{"compound": "W-doped Σ7 (321)[-111] symmetric tilt grain boundary in fcc Rh", "system": "solute coverage of one atom per 0.81 nm²", "method": "r2SCAN meta-GGA", "remark": "this method missed its lab check", "E_seg,min (from a bulk Rh substitutional site, negative if bound) [eV]": -0.01}
{"compound": "Ge at the coincidence interface of Rh(111) with β-Si3N4(0001)", "system": "substituting for Rh 3.3 Å from the interface plane, one solute atom per 1.56 nm², matched at 25:3 surface cells, rotated by 30°, Si3N4 strained by 2% and 2%", "method": "r2SCAN meta-GGA", "remark": "not checked against measurements; an idealized interface, with no sites tried inside the Si3N4", "segregation energy ΔE_seg from a bulk Rh substitutional site (negative if bound) [eV]": -0.34}